Simulation summary

| Crystal | System | Method | Remark | Defect effective U parameter centered on charge state -1 [eV] |
|---|---|---|---|---|
| interstitial C near the interface of nitrided SiO2 on the polar faces of 4H-SiC | 5.4 Å into the 4H-SiC from interface 2, the C face, (000-1), of 4H-SiC against nitrided SiO2, bonded to 1 C + 2 Si at charge +2, bonded to 4 Si at charge -2 | HSE06 | one site in one model; the defect moves or rebonds away from this site; its depth differs with its charge; this method missed its lab check | 0.27 |